formula, symmetry, case, theory, remark, ¹⁴N nuclear quadrupole coupling constant [MHz]
wurtzite AlN, P63mc, "Y_Al–Y_Al pair, charge -1, spin 1/2, about Cs symmetry, nucleus: N with 4 Al at 1.87 to 1.94 Å, 3.64 Å from the atom with the most spin", PBEsol on HSE06 geometries, "the sign means little, as η is near 1", 0.18